DFT results

bis(N,N'-diisopropylacetamidinato)nickel adsorbed on α-cristobalite SiO2(101) with 4.9 single silanols per nm², coverage 0.61 per nm², intact by ωB97M-V//r2SCAN+rVV10 (remark: the same calculation in r2SCAN+rVV10 missed its lab check) => adsorption energy (negative if bound) -1.35 eV